Simulation summary

r²SCAN run on CoFeRh4S8 (space group #216) finished: Bader partial charge averaged over Co sites = 0.88 e, Bader partial charge averaged over Fe sites = 1.04 e, Bader partial charge averaged over Rh sites = 0.63 e, Bader partial charge averaged over S sites = -0.56 e
r²SCAN+rVV10 run on C7H5Cl2N3 (space group P-1) finished: Bader partial charge averaged over H sites = 0.18 e
r²SCAN run on La2CoSi2 (space group #12) finished: Bader partial charge averaged over La sites = 1.23 e, Bader partial charge averaged over Co sites = -0.54 e, Bader partial charge averaged over Si sites = -0.96 e
r²SCAN+U run on MgVO3 (space group #2) finished: Bader partial charge averaged over Mg sites = 1.76 e, Bader partial charge averaged over V sites = 2.20 e, Bader partial charge averaged over O sites = -1.32 e
r²SCAN run on Ti8Nb (space group #139) finished: Bader partial charge averaged over Ti sites = 0.28 e
r²SCAN+rVV10 run on Cs2US2Cl2 (space group #139) finished: Bader partial charge averaged over Cs sites = 0.85 e, Bader partial charge averaged over U sites = 2.17 e, Bader partial charge averaged over S sites = -1.15 e, Bader partial charge averaged over Cl sites = -0.78 e
r²SCAN run on Li2AgNpSe4 (space group #10) finished: Bader partial charge averaged over Li sites = 0.90 e, Bader partial charge averaged over Ag sites = 0.44 e, Bader partial charge averaged over Np sites = 1.89 e, Bader partial charge averaged over Se sites = -1.03 e
r²SCAN run on CsMn(CN)3 (space group #225) finished: Bader partial charge averaged over Cs sites = 0.91 e, Bader partial charge averaged over Mn sites = 1.46 e, Bader partial charge averaged over C sites = 0.74 e, Bader partial charge averaged over N sites = -1.53 e
r²SCAN+U run on SrEuMnO4 (space group #107) finished: Bader partial charge averaged over Sr sites = 1.58 e, Bader partial charge averaged over Eu sites = 1.85 e, Bader partial charge averaged over Mn sites = 1.88 e, Bader partial charge averaged over O sites = -1.33 e
r²SCAN run on Eu5Zr3S12 (space group #189) finished: Bader partial charge averaged over Eu sites = 1.68 e, Bader partial charge averaged over Zr sites = 2.23 e, Bader partial charge averaged over S sites = -1.26 e
r²SCAN run on CsEu2F7 (space group #12) finished: Bader partial charge averaged over Cs sites = 0.94 e, Bader partial charge averaged over Eu sites = 2.32 e, Bader partial charge averaged over F sites = -0.80 e
r²SCAN run on Ca2CuAl7 (space group #115) finished: Bader partial charge averaged over Al sites = -0.23 e